Crystal & Symmetry & System & Functional & Result & measured \\
\hline
As1 B3 O6 & P213, no. 198 & - & r2SCAN+rVV10 & density 2.02 g/cm³; energy above competing phases 87 meV/atom; cohesive energy 6.08 eV/atom & - \\
As2 Au1 In3 Te2 & P-4m2, no. 115 & - & r2SCAN+rVV10 & density 6.46 g/cm³; energy above competing phases 34 meV/atom; cohesive energy 3.15 eV/atom; states at Fermi level 0.01 per eV per atom & - \\
MgAl3 & Pm-3m & - & r2SCAN & density 2.53 g/cm³; energy above competing phases 18 meV/atom; cohesive energy 3.11 eV/atom; states at Fermi level 0.33 per eV per atom & - \\
C1 Fe1 O6 Se1 Tl1 & R-3, no. 148 & - & r2SCAN+U+rVV10 & density 5.37 g/cm³; energy above competing phases 28 meV/atom & - \\
WSiO5 & P4/n & - & r2SCAN+U+rVV10 & density 5.97 g/cm³; energy above competing phases 15 meV/atom & - \\
Ca3 Cd4 Sb4 Sr4 Te5 & R-3m, no. 166 & - & r2SCAN+rVV10 & density 5.27 g/cm³; energy above competing phases 8 meV/atom; cohesive energy 3.45 eV/atom & - \\
As1 Cd2 Se2 Y1 & P-3m1, no. 164 & - & r2SCAN+rVV10 & density 5.51 g/cm³; energy above competing phases 29 meV/atom; cohesive energy 3.65 eV/atom & - \\
B12 Hf4 Mo4 Sc1 Sn3 & P-3m1, no. 164 & - & PBEsol & density 9.39 g/cm³; energy above competing phases 96 meV/atom; states at Fermi level 0.30 per eV per atom & - \\
BaAg2SiSe4 & P3121 & - & r2SCAN+rVV10 & density 5.41 g/cm³; energy above competing phases 15 meV/atom; cohesive energy 3.93 eV/atom & BaAg2SiSe4 (tetragonal, I-42m): density = 5.631 g/cm³ (calculated from X-ray cell) \\
LiMgGeO2(BO3) & Pbam & - & r2SCAN+rVV10 & density 4.09 g/cm³; cohesive energy 5.61 eV/atom & - \\
Ta6PdTe & P21/m & - & r2SCAN & density 14.45 g/cm³; cohesive energy 6.88 eV/atom; states at Fermi level 0.553 per eV per atom & - \\
Re2N & P63/mmc & no spin & r2SCAN & density 18.74 g/cm³; cohesive energy 6.68 eV/atom; states at Fermi level 0.333 per eV per atom & - \\
Mg2ReN3 & C2/c & - & r2SCAN & density 7.91 g/cm³; cohesive energy 4.86 eV/atom; states at Fermi level 0.23 per eV per atom & - \\
Nb1 O3 Ra1 & P63/mmc, no. 194 & - & r2SCAN+rVV10 & density 8.16 g/cm³; energy above competing phases 50 meV/atom; cohesive energy 6.44 eV/atom & - \\
cubic double perovskite Ba2YNbO6 & - & - & r2SCAN & density 6.06 g/cm³; energy above competing phases -68 meV/atom; cohesive energy 6.56 eV/atom & density = 6.11 g/cm³ \\
cubic Be3N2 & - & - & r2SCAN & density 2.74 g/cm³; cohesive energy 5.41 eV/atom & density = 2.71 g/cm³ (cubic) \\